DFT results

crystal	space group	case	theory	remark	result	measured
In2AlP2As	P3m1	-	PET-MAD-S 1.6 (machine-learned potential)	-	volume 25 Å³ per atom	-
CuNiAsO4	P21/c	-	PBE+U	-	net moment 0.3 μB per atom	-
Pb2SnTiO6	P4/mmm	at 9 GPa	DFT (PBEsol)	-	lattice constant a 3.948 Å; lattice constant c 7.850 Å; density 9.190 g/cm³; mean distance to the nearest neighbour 2.101 Å	-
BaAl2TiO6 (barium aluminum titanium oxide)	R32	at 4.5 gigapascals	PET-OMAD-S+D3(BJ) (machine-learned potential)	-	volume 10 Å³ per atom	-
CdHgSeTe	R3m	+1% isotropic strain within the (0001) plane	DFT (PBE)	without LO-TO splitting	top optical phonon 147 cm⁻¹	-
cubic WO3	-	-	r2SCAN meta-GGA	doubtful: it includes the strain energy of another functional's geometry	energy relative to the P4/nmm structure 33.62 meV/atom	-
cubic SrSnO3	-	at 4 gigapascals	vdW-DF	-	calculated band gap 0.6 eV	SrSnO3 (orthorhombic, Pnma) at ambient pressure: optical gap 3.88 eV (powder, UV-Vis reflectance)
TaNb3	Fm-3m	-1% biaxial strain in the (001) plane	DFT (PBEsol)	-	density 10.99 g/cm³; mean distance to the nearest neighbour 2.826 Å; shortest distance from Nb to its first shell of neighbours 2.826 Å; longest distance from Nb to its first shell of neighbours 2.826 Å; strain normal to the (001) plane 1.095 %	-
CdPbAs2 (cadmium lead arsenide)	Aem2	-	PET-OMAD-S (machine-learned potential)	-	energy of formation 0.1 eV per atom	-
PbGeSSe	Pmc2_1	-0.5% isotropic strain within the (010) plane	GW (G0W0@PBE)	-	calculated band gap 0.9 eV	-
antifluorite K2S	-	-	HSE06 hybrid DFT	-	calculated smallest direct gap 3.474 eV	-
Cd2HgF6	P-3m1	+3% biaxial strain in the (0001) plane	r2SCAN meta-GGA	doubtful	hole mass (harmonic mean over directions) 7.689 m_e	-
Zn5S4Se	R3m	-	PBE+D3	-	calculated band gap 2.0 eV	-
Sc3GaN4 (scandium gallium nitride)	P4/mmm	[100]–[001] shear strain: +1.2%	PBE0	-	calculated smallest direct gap 1.949 eV	-
GePbCSn	R3m	-	PET-OMAD-S (machine-learned potential)	-	energy of formation 0.8 eV per atom	-
NbMo3N4 (niobium molybdenum nitride)	P-6m2	P-6m2 ordering, 12% unlike pairs	DFT (PBEsol)	doubtful: it includes the strain energy of another functional's geometry	energy relative to the P-3m1 order -0.209 meV/atom	-